| Formula | System | Functional | Remark | EA [eV] |
|---|---|---|---|---|
| Ga2SeS | sheet | HSE06 hybrid DFT | doubtful | 3.49 |